According to PBEsol, ordered Mg0.6Zn0.4O (space group #12) (+3% uniaxial strain along [001], other dimensions held) has an average electron effective mass of 0.27 m_e.

According to PBE, TiSiO4 (space group #166) (at 8 GPa) has an average electron effective mass of 1.23 m_e.

According to LDA, ordered MgSe0.8Te0.2 (space group #119) has an average electron effective mass of 0.18 m_e.

According to PBE, YAlO3 (space group #74) (+1% biaxial strain in the (001) plane) has an average electron effective mass of 0.80 m_e.